r²SCAN run on FeHf6Ge2 in #157, neutral interstitial nitrogen, supercell of 27 atoms finished: average DOS within approximately ±0.4 eV of the Fermi level = 0.716 states/eV per atom
r²SCAN run on Ti4Ta4W3 in C2/m finished: average DOS within approximately ±0.4 eV of the Fermi level = 1.036 states/eV per atom
r²SCAN run on Pt2CuAl in P4/mmm, Si substituting for Al, 25% Si finished: average DOS within approximately ±0.4 eV of the Fermi level = 0.215 states/eV per atom
GGA-PBEsol run on Nb4O5 in #137, lutetium substitutional on niobium, sublattice concentration 1/16 finished: average DOS within approximately ±0.4 eV of the Fermi level = 0.326 states/eV per atom
HSE run on NbS in P3m1, Hf substituting for Nb, 1 in 18 finished: average DOS within approximately ±0.4 eV of the Fermi level = 0.484 states/eV per atom
GGA-PBEsol run on IrPu2 in #157 finished: average DOS within approximately ±0.4 eV of the Fermi level = 3.250 states/eV per atom, spin polarization near the Fermi level = 80.97 %, largest local spin magnetic moment μ_spin = 5.077 Bohr magnetons
r2SCAN+D3(BJ) run on Ir2RuY4 in #166, neutral yttrium on the iridium site, supercell of 28 atoms finished: average DOS within approximately ±0.4 eV of the Fermi level = 0.555 states/eV per atom
optB88-vdW run on GaAl2N2As in P1 finished: average DOS within approximately ±0.4 eV of the Fermi level = 0.064 states/eV per atom
BEEF-vdW run on CuNiSr2 in #160 finished: average DOS within approximately ±0.4 eV of the Fermi level = 0.690 states/eV per atom
GGA-PBEsol run on Pt2Pd5Al in Pbam, neutral Pd vacancy (site 3 of 3), 32-atom cell finished: average DOS within approximately ±0.4 eV of the Fermi level = 1.028 states/eV per atom
r²SCAN run on Mo2WGe3Si3 in #8 finished: average DOS within approximately ±0.4 eV of the Fermi level = 0.140 states/eV per atom
MS-B86bl run on AlMoNbC in #186 finished: average DOS within approximately ±0.4 eV of the Fermi level = 0.445 states/eV per atom